crystal, symmetry, case, functional, result
Sr2NaLaIr, P4/mmm, on the lattice of Sr2CaLaIr, WC, density of states within about 0.2 eV of the Fermi level 0.612 states/eV per atom
LuOsH6, R-3m, -, r2SCAN+SOC, "density of states within about 0.2 eV of the Fermi level 0.122 states/eV per atom; largest spin moment on one atom 0.767 μB; largest orbital moment on one atom, in size 0.010 μB"